With PET-OMat-S (machine-learned potential), we obtain for cubic V6PtSi (Pm-3, #200) ((001) biaxial strain, ε∥ = -2.25%, ε⊥ = 0) a min. optical phonon freq. at Γ (imag. as negative) of 137.8 1/cm.
With DFT-PBEsol, we obtain for a free-standing 2D crystal of ordered Hf0.8Zr0.2Se2 (remark: doubtful) an electron effective mass m* of 0.32 m_e.
Calculations on monoclinic K4CuAgP2 (C2/m, #12) with DFT-HSE06 yield a calculated minimum vertical band gap of 1.827 eV.
With DFT-PBEsol, we obtain for Co2PdFe (P21/m) a total magnetic moment per atom of 1.57 μ_B/atom.
With DFT-PBEsol, we obtain for monoclinic Sc3YGa2N6 (Cm, #8) (fixed Sc3YAl2N6 cell) an electron effective mass m* of 0.30 m_e.
With PET-OMAD-S (machine-learned potential), we obtain for orthorhombic GaB3N2P2 (Amm2, #38) an atomic volume of 10.4 A^3/atom.
Calculations on hexagonal ordered Hf0.5Zr0.5Ni3 (P-6m2, #187) with DFT-PBE yield a lattice parameter along the a axis of 5.298 Å, a c of 4.302 Å, a density of 9.874 g/cm³, an average distance from each atom to its closest neighbor of 2.529 Å, a distance from nickel to the closest atom in its first coordination shell of 2.483 Å and a distance from nickel to the furthest atom in its first coordination sphere of 2.815 Å.
Calculations on hexagonal ZrCrN2 (P-6m2, #187) with PET-OMat-S (machine-learned potential) yield an atomic volume of 10.4 A^3/atom.